## Cu<sub>2</sub>HfS<sub>3</sub> in P2<sub>1</sub>/m, (100) slab, thickness t = 6.0 Å
r²SCAN results
surface energy γ: 0.33 J/m2

## ordered Cd<sub>0.25</sub>Zn<sub>0.75</sub>Te in Cm, (010) slab, thickness t = 8.7 Å
HISS+SOC results
calculated direct gap E<sub>g</sub>,dir: 2.677 eV